1. single In atom on free-standing ML 1T-PtSe2 with a top-bottom Se vacancy pair at the shortest possible separation: r²SCAN+rVV10 (remark: not checked against measurements; may not be converged; leaving the opening costs more) Eb for penetration through the sheet, from the most stable site 0.96 eV
2. single Al atom on free-standing graphene with an O-doped divacancy (4 rim C atoms replaced by O): RPBE on r²SCAN+rVV10 geometries (remark: not checked against measurements) Eb for penetration through the sheet, from the most stable site 1.48 eV